{"formula": "BaCaIrAgN", "sg": "Imma, orthorhombic", "case": "-0.5% isotropic strain within the (001) plane", "xc": "r²SCAN", "minimum optical phonon frequency ω_min at the Γ point (imaginary modes negative) [cm-1]": 12.13}
{"formula": "ZrCoNiZn", "sg": "F-43m, cubic", "xc": "r²SCAN", "minimum optical phonon frequency ω_min at the Γ point (imaginary modes negative) [cm-1]": 164.4}
{"formula": "LaSc5O9", "sg": "Cm, monoclinic", "xc": "r²SCAN", "minimum optical phonon frequency ω_min at the Γ point (imaginary modes negative) [cm-1]": 96.64, "orientationally averaged electronic relative permittivity εr,∞": 4.619, "directionally averaged long-wavelength refractive index": 2.149}
{"formula": "Ta4NbVN6", "sg": "P-6, hexagonal", "xc": "GGA-PBEsol", "minimum optical phonon frequency ω_min at the Γ point (imaginary modes negative) [cm-1]": 151.2}